r²SCAN+D3(BJ) gives InGa₅Al₂Se₈ in P3m1 (+3% isotropic strain within the (0001) plane) a hole mass (harmonic mean over directions) of 0.254 m_e.